Crystal, Space group, System, Theory, Remark, Result
Sr2Cu3O4Br2, I4/mmm, -, r2SCAN meta-GGA, -, density of states within about 0.4 eV of the Fermi energy 0.178 states/eV per atom; spin polarization near the Fermi level 14.58 %; highest spin magnetic moment among all atomic sites 0.623 μ_B
MoSi₄Zr, P2, uniaxially strained by +0.8% along [001], GGA-PBE, -, "density of states within about 0.4 eV of the Fermi energy 0.316 states/eV per atom; strain energy per atom 0.704 meV/atom; σ (uniaxial, tension positive) 1.921 GPa"
AlN₆Sc₄Y, P4mm, "under biaxial strain of +2% in the (001) plane, other dimensions fixed", GGA-PBEsol, "doubtful: the average over energy may be far from the value at the Fermi level itself, and can even change the other way", density of states within about 0.4 eV of the Fermi energy 0.033 states/eV per atom
NbMo3Te8, P-6m2, -, WC, -, density of states within about 0.4 eV of the Fermi energy 0.279 states/eV per atom
Ba3Mo2O7, I4/mmm, on the lattice of Ba3Zr2O7, GGA-PBE, -, density of states within about 0.4 eV of the Fermi energy 0.393 states/eV per atom
N₂NbTa, C2, -, GGA-PBE, -, density of states within about 0.4 eV of the Fermi energy 0.130 states/eV per atom
MoReS₈Sn₂, P3m1, under biaxial strain of -1.5% in the (0001) plane, DFT-LDA, -, density of states within about 0.4 eV of the Fermi energy 0.284 states/eV per atom
CoNi3Si8, Cmmm, "+1.6% uniaxial strain along [010], other dimensions held", r2SCAN meta-GGA, -, "density of states within about 0.4 eV of the Fermi energy 0.166 states/eV per atom; strain energy per atom 2.538 meV/atom; σ (uniaxial, tension positive) 3.882 GPa"
Al₁₂CuIr₃, Pmm2, pressurized to 2.5 GPa, GGA-PBE, -, density of states within about 0.4 eV of the Fermi energy 0.258 states/eV per atom
Ba2CaNb3O9, Cmmm, -1% uniaxial strain along [100], GGA-PBEsol, -, "density of states within about 0.4 eV of the Fermi energy 0.236 states/eV per atom; strain energy per atom 0.895 meV/atom; σ (uniaxial, tension positive) -2.107 GPa"
SnPt3SSe7, P3m1, -, rev-vdW-DF2, -, density of states within about 0.4 eV of the Fermi energy 0.222 states/eV per atom
HfSi₈Ti₂Zr, Amm2, under biaxial strain of -2% in the (001) plane, r2SCAN meta-GGA, -, density of states within about 0.4 eV of the Fermi energy 0.232 states/eV per atom; strain energy per atom 13.05 meV/atom; average in-plane stress (tensile positive) -6.977 GPa